Computed values

gallium tantalate in P2₁2₁2 was studied in DFT (r2SCAN), where its formation energy equals -2.64 eV per atom.
Within an estimate of Ce³⁺'s light (r2SCAN+U ΔSCF and a learned potential's force constants), YCsH₄ in P4/mbm (remark: in a strongly distorted host) is found to have an estimated Stokes shift of Ce³⁺ of 0.45 eV and an estimated width of each of Ce³⁺'s two emission bands at 300 K of 366 meV.